r2SCAN+U+rVV10 run on AgMnCl3 in R-3 finished: highest magnetic moment on any atom = 4.48 μB, net magnetization = 0.00 T, E(lowest non-FM order) − E(FM) = -30 meV per magnetic atom